When CsCaInO3 [Cmcm] is calculated with r²SCAN, the energy separation between the two highest valence bands is 0.00 eV.